At the harmonic transition-state theory on rev-vdW-DF2 level, the reaction C2H5* → C2H4* + H* on Ru(10-11) (remark: this method missed its lab check on barriers) shows a log10 of the forward rate constant in s⁻¹ at 200 °C of 11.5, a log10 of the forward rate constant in s⁻¹ at 300 °C of 11.7, a log10 of the forward rate constant in s⁻¹ at 400 °C of 11.9 and a log10 kb (s⁻¹ per site, unit coverages) at 300 °C of 6.9.
According to harmonic transition-state theory on RPBE//rev-vdW-DF2, the MoO₂(C₂H₄)Cl* fragmentation step giving MoO₂Cl* + C₂H₄* on an Mo(110) slab has a log10 of the forward rate constant in s⁻¹ at 200 °C of 6.8, a log10 of the forward rate constant in s⁻¹ at 300 °C of 8.0, a log10 of the forward rate constant in s⁻¹ at 400 °C of 8.8 and a log10 kb (s⁻¹ per site, unit coverages) at 300 °C of 4.0.